Calculated properties

anatase titanium dioxide, Fe substituting for Ti (Fe_{Ti}), in its lowest form at each charge
functional: DD-r2SCAN
remark: the supercell may bias an open shell's anisotropy; not checked against measurements
lowest principal value of the defect elastic dipole, q = -2, Fermi energy at the valence-band maximum (expansion positive): 2.6 eV
intermediate principal value of the elastic dipole tensor (positive = expansive) for charge state -2, Fermi level at the VBM: 11.0 eV
highest principal component of the elastic dipole tensor, P_max (charge state -2, Fermi level at the valence band maximum, positive for expansion of the host): 11.0 eV

gas-phase dissociative ionization e⁻ + SiMe3(O2CH) → SiMe2(O2CH) + CH3⁺ + 2 e⁻
functional: PBE0-D3(BJ)//ωB97X-D3(BJ)
remark: not checked against measurements
reaction threshold energy from thermochemistry at 0 K: 13.82 eV

first-order saddle point along the gas-phase oxidative-addition pathway from RhCl(PF3) + CH4 to RhH(CH3)Cl(PF3), singlet path
functional: ωB97X-D3(BJ)
magnitude of the imaginary vibrational frequency: 852 cm⁻¹
sum of Hirshfeld charges on the atoms of the first reactant: -0.07 e

amorphous mixed oxide of indium, gallium and zinc in the atomic proportions 1:3:6, In atom (bonded to 5 O; 3.33 Å from the defect) (the lower in coupling of 2 such) at an O vacancy holding one H (charge -1; as H on metal; the missing O was bonded to 2 In, 1 Ga and 1 Zn; nearest metals In at 2.0 Å, Zn at 2.0 Å, Ga at 2.5 Å, In at 2.6 Å and Zn at 3.1 Å)
functional: HSE06 on r2SCAN geometries
remark: such values missed their lab check, which had only other elements; a learned potential made the glass; the structure isn't a minimum in HSE06; metals trap two of the electrons, and in HSE06 such forms are almost never as stable as charge +1; includes a lasting rearrangement of the glass; the sign means little, as η is near 1
indium-115 quadrupolar coupling C_Q: -222 MHz

monoclinic hafnium oxide, Sn substituting for Hf (Sn_{Hf}), charge -1, spin 1/2, about C1 symmetry, nucleus: O with 2 Hf at 2.01 to 2.10 Å and 1 Sn at 2.06 Å, 2.06 Å from the atom with the most spin
functional: HSE06
remark: this charge is never the stable one
integrated p spin density inside the atomic PAW sphere: 0.046 electrons

gas-phase dissociation ZrMeCl → ZrCl + CH3
functional: CCSD(T)//ωB97X-D3(BJ)
remark: not checked against measurements; a ground state's spin is unsure
bond dissociation energy (BDE) at 0 K: 3.17 eV

Ni2Si [Pnma], free-standing 0.35 nm thick (001) film, 6 atomic layers, both faces Ni-terminated and cut 0.64 Å above the next Si layer, 300 K, current along [010]
functional: RPBE on rescaled r2SCAN geometries
remark: not checked against measurements
Sharvin conductance per unit width: 5.48 G₀/nm
ballistic conductance per unit cross-sectional area: 1.19 ×10¹⁵ S/m²
ballistic conductance per area normalized to the bulk value: 1.84
σ/σ_bulk (same constant τ): 2.33

the aqueous cleavage of the Si-Si bond of SiF-Si across the dimer of a nine-atom cage cut from Si(100) and capped with H (a cluster model of silicon) by OH⁻, 3 further explicit waters, etchant at 1 mol/L, associative path
functional: ωB97M-V/SMD//B3LYP-D4
remark: this method missed its lab check
overall free-energy barrier ΔG‡ (25 °C, largest climb from the reactants or any earlier minimum): 37.4 kJ mol⁻¹
decadic logarithm of the Eyring–Polanyi rate per bond in s⁻¹ at 25 °C with etchant at 1 mol dm⁻³: 6.2
common logarithm of the per-bond second-order rate constant k_2 in L mol⁻¹ s⁻¹ (Eyring theory, 25 °C, infinite dilution): 6.2

decomposition of adsorbed Al(CH3)3F to adsorbed Al(CH3)2F and adsorbed CH3 on the Rh(111) surface
functional: harmonic transition-state theory on RPBE//rev-vdW-DF2
remark: a bond is so stretched that an adsorbate may be little more than its pieces; a pose with a barely broken bond is lower; the path may not begin at the reactant's pose; DFT didn't follow the whole path
log10(k_1/s⁻¹), forward step, T = 200 °C: 7.4
log10(k_1/s⁻¹), forward step, T = 300 °C: 8.0
log10(k_1/s⁻¹), forward step, T = 400 °C: 8.5

Sn-doped Si3Ge (P-4m2, 1.5×10²¹ cm⁻³, 12.5% of Ge sites substituted), ordered alloy, periodic array of neutral dopants, at the undoped r2SCAN lattice, no spin-orbit coupling
functional: r2SCAN
remark: not checked against measurements
electron–dopant scattering potential (rms matrix element × cell volume) for states 1.14 Å⁻¹ apart and 0.20 eV from the band edge: 7 eV Å³

amorphous mixed oxide of indium, gallium and zinc in the atomic proportions 2:1:1, Ga atom (bonded to 5 O at 1.85 to 2.02 Å), defect-free, quenched sample 2
functional: HSE06 on r2SCAN geometries
remark: such values missed their lab check; a learned potential made the glass
⁷¹Ga quadrupolar coupling constant C_Q: 7.8 MHz

bare Cu(111) surface, C atom (bonded to H and 2 C; one of 3 alike) of intact adsorbed benzaldehyde, coverage 1.14 per nm²
functional: r2SCAN on r2SCAN+rVV10 geometries
Bader charge on C in the ground state: -0.17 e
C Bader charge (core-hole state, incl. hole charge): -1.26 e
ΔN_Bader of the adsorbate (core-hole state minus ground state, overestimates charge transfer): 0.90
spread of initial-state C 1s binding-energy shifts over like sites (maximum minus minimum): 0.17 eV

the gas-phase addition MoOCl4 + HI → Mo(OH)Cl4I
functional: PW6B95-D3(BJ)//ωB97X-D3(BJ)
remark: not checked against measurements
ΔH_r(T = 298 K): 59.7 kJ mol⁻¹

4H-silicon carbide, Si on the C site (Si_{C}), on the quasi-cubic site of C, net spin 1 μB at charge +1 and 0 μB at charge 0
functional: DD-r2SCAN
remark: such values missed their lab check
Franck–Condon relaxation energy in charge state +1 after a vertical transition from charge state 0: 0.31 eV
Huang–Rhys factor in charge state +1, starting from the geometry of charge state 0: 4.3
energy of the effective phonon mode at charge +1, 1D configuration coordinate for the +1/0 transition: 63 meV
Franck–Condon relaxation energy in charge state 0 after a vertical transition from charge state +1: 0.38 eV
Huang–Rhys factor in charge state 0, starting from the geometry of charge state +1: 4.7
energy of the effective phonon mode at charge 0, 1D configuration coordinate for the +1/0 transition: 72 meV

MoSSe-on-MoSe2 bilayer in metal-over-metal AbA CbC stacking (Se-Mo-S, Se facing MoSe2), sites lettered from the bottom, anions in capitals, strained to a common lattice
functional: RPA@PBEsol on r2SCAN+rVV10 geometries
remark: not checked against measurements; sensitive to the layer spacing, which this method didn't relax
E − E(AbA BaB): 23.97 meV per unit cell

gas-phase EI fragmentation GeOI + e⁻ → [GeO]⁺ + I + 2e⁻
functional: B2GP-PLYP-D3(BJ)//ωB97X-D3(BJ)
remark: not checked against measurements
reaction threshold energy from thermochemistry at 0 K: 11.19 eV

a-InGaZnO (In:Ga:Zn = 1:1:4) with one O atom replaced by F, Fermi level at the conduction band minimum, against ½F2 and ½O2
functional: HSE06 (relaxed in HSE06)
remark: a learned potential made the glass; not checked against measurements
standard deviation of the formation energy over sites, charge state +1: 0.30 eV

ScF3(100) at its fivefold site, reaction Sc* + 3 F* + 2 SiCl4(g) → Sc vacancy + ScFCl2(g) + 2 SiFCl3(g) at a top Sc atom (originally bonded to 5 F), 1.62 nm² cell
functional: HSE06-D3(BJ)//r2SCAN+rVV10
remark: r2SCAN+rVV10 missed its lab check on which materials etch; the vacancy's form may be peculiar to r2SCAN+rVV10
overall reaction energy per atom removed: 5.09 eV

β-Si3N4(0001) with surface densities of 6.0 nm⁻² for NH2 and 6.0 nm⁻² for NH, band of the twist of NH2 bonded to two Si (mixed with the Mo-N stretch of N bonded to Mo and Si; one mode per cell) at the reacting site before the step N-MoF5* + NH3 → N-MoF4(NH2)* + HF (earlier: MoF6 binds at N-H and loses F as HF; one surface proton had also moved), 1.5 nm² cell
functional: r2SCAN+rVV10
assigned motion's contribution to the vibrational band: 58 %

magnesium-doped tetragonal HfO2 (space group P42/nmc) with Mg on 3.12% of its cation sites and compensating vacancies on 1.56% of its O sites, clamped to the polar phase's (111) plane at 0% biaxial strain, in its own lowest orientation, one quasi-random Hf31MgO63 cell
functional: r2SCAN+rVV10
remark: the tetragonal cell is distorted, and is tetragonal only on average
average Bader charge of Mg: 1.77 e
average Bader charge of Hf: 2.73 e
average Bader charge of O: -1.37 e

hydroxylated monoclinic ZrO2(-111), with 4.5 bridging OH per nm², reaction O-H* + MoO2Cl2 → O-MoO2Cl* + HCl at a full inhibitor layer of acetic acid (bound by AcOH + OH* → C2H3O2* + H2O; 4.5 per nm²), less one molecule per cell,, 1.33 nm² cell
functional: HSE06-D3(BJ)//r2SCAN+rVV10
remark: not checked against measurements
ΔE‡ relative to the separated reactants: -0.97 eV
activation energy E_a referenced to the adsorbed state: 1.17 eV
ΔE_TS = E_TS(with inhibitor) − E_TS(without inhibitor), best site on each surface: 1.36 eV
reaction energy between isolated reactants and isolated products: -1.06 eV

amorphous Ta2O5 with 4.7 OH per nm², HfCl4 adsorbed on a full inhibitor layer of aniline (bound by aniline + OH* → C6H6N* + H2O; 3.9 per nm²), 1.27 nm² cell
functional: transition-state theory on ωB97M-V//r2SCAN+rVV10
remark: not checked against measurements; one patch of a glass that a learned potential made; the slab has a lower form; with estimated vibrations
activation energy of non-dissociative desorption at 250 °C (Arrhenius): 0.68 eV
log10 of the first-order rate constant for molecular desorption in s⁻¹ at 150 °C: 9.4
log10 of the first-order rate constant for molecular desorption in s⁻¹ at 250 °C: 11.0
log10 of the first-order rate constant for molecular desorption in s⁻¹ at 350 °C: 12.0

melt-quenched amorphous InGaZnO4 (quench rate 3 K/ps), O atom (bonded to 2 In and 2 Zn; 3.13 Å from the defect) at an O vacancy holding one H (charge -1; as H on metal; the missing O was bonded to 2 In, 1 Ga and 1 Zn; nearest metals Zn at 1.7 Å, Ga at 1.7 Å, In at 2.0 Å, In at 2.3 Å and Zn at 3.2 Å)
functional: HSE06 on r2SCAN geometries
remark: such values missed their lab check; a learned potential made the glass; it may ionize in a larger cell; metals trap two of the electrons, and in HSE06 such forms are almost never as stable as charge +1
nuclear quadrupole coupling constant C_Q of ¹⁷O: -2.77 MHz

Sc-doped wurtzite GaN with Sc on 8.33% of cation sites, (0001) film at +2% biaxial strain, one quasi-random Ga44Sc4N48 cell
functional: LDA
remark: not checked against measurements
cell parameter a: 3.244 angstrom
cell length c: 5.087 angstrom

F2 on the (101) face of low-cristobalite SiO2 bearing 4.9 single silanol groups per nm², coverage 0.61 per nm², intact
functional: r2SCAN+rVV10
remark: this method missed its lab check; at best metastable, as a reacted form is lower in r2SCAN+rVV10
E_ad (negative values indicate attraction to the surface): -0.20 eV

[NbOF(OH)4]²⁻(aq), octahedral, singlet
functional: ωB97M-V/SMD//B3LYP-D4 with no outer waters
Nb charge in Knizia's intrinsic atomic orbital scheme: 1.81 e
IAO charge on the F ligand: -0.74 e
average OH ligand charge (IAO): -0.56 e
oxo oxygen partial charge from intrinsic atomic orbital analysis: -0.82 e
IAO partial charge of the most positively charged hydrogen atom: 0.382 e

W on Ga's site with added H near the interface of amorphous SiO2 on amorphous InGaZnO4 (model 2), 2.5 Å into the amorphous InGaZnO4 from interface 1
functional: HSE06
remark: one site in one model
total spin magnetization in charge state 0: 0.00 μB

single Mo adatom at an Cu-substituted close-packed step of Mo(110), with every second edge atom replaced by Cu
functional: transition-state theory on r2SCAN+rVV10
remark: this method missed its lab check on barriers; the adatom is metastable, as it's lower once it enters or rearranges the surface; the slab's magnetism may be an artefact; the added element's arrangement is assumed
rate constant k(25 °C) per path for hops along the step's lower edge: 7.2 s⁻¹
rate constant k(100 °C) per path for hops along the step's lower edge: 1500 s⁻¹
rate constant k(250 °C) per path for hops along the step's lower edge: 680000 s⁻¹
rate constant k(400 °C) per path for hops along the step's lower edge: 2e+07 s⁻¹

CO/NiSi2(111) (Si-terminated)
functional: detailed balance with unit sticking on rev-vdW-DF2
remark: this method missed its lab check on binding energies
common logarithm of the desorption rate coefficient k_des in s⁻¹ at 200 °C: 13.1
common logarithm of the desorption rate coefficient k_des in s⁻¹ at 300 °C: 13.5
common logarithm of the desorption rate coefficient k_des in s⁻¹ at 400 °C: 13.7

dissociation of an isolated CF2Br2 molecule into CFBr2 and F⁻ upon capture of a free electron
functional: B2GP-PLYP-D3(BJ)//ωB97X-D3(BJ)
remark: not checked against measurements
reaction threshold energy from thermochemistry at 0 K: 1.37 eV

decomposition Pt(CH3)2(CO)2* → Pt(CH2)(CH3)(CO)2* + H* over Si-terminated PtSi(011), indexed with b < a < c
functional: rev-vdW-DF2
remark: this method missed its lab check; the barrier may be too low, as DFT didn't follow the whole path; it probably has a faster way to split
energy barrier for the surface reaction from the adsorbed initial state: 0.66 eV
E_a,app (from the gas-phase reactant): -0.69 eV

substitutional nitrogen impurity (N_O) in an amorphous oxide of In and Zn in the atomic ratio 1:2, at an O site originally bonded to Zn at 1.92 Å, Zn at 1.99 Å, Zn at 2.08 Å, In at 2.10 Å
functional: DD-PBE0
remark: a learned potential made the glass; not checked against measurements, and a related check on crystals missed; a single hole may be bound too weakly; one site in one model
donor level (+1/0) below E_c: 0.12 eV
acceptor level (0/-1) below E_c: 1.26 eV
donor level (+1/0) above E_v: 2.61 eV
acceptor level (0/-1) above E_v: 1.46 eV